At the r2SCAN ΔSCF on r2SCAN+rVV10 geometries level, a surface Mg atom (bonded to 5 O, and to F of the adsorbate; 0.2 Å above the adsorbate-free surface's top heavy atom) beside reacted HF (split into F (on Mg) and H (on O)) on bare MgO(100) (coverage 0.71 per nm²) (remark: its lab check passed, but had no case like this; other products may be lower) shows a Mg 2p3/2 core-level shift with respect to the substrate line of 0.61 eV, an initial-state part of BE(Mg 2p3/2) − BE(substrate Mg 2p3/2) of 0.23 eV and a relaxation contribution to the Mg 2p3/2 chemical shift with respect to the substrate peak of 0.38 eV.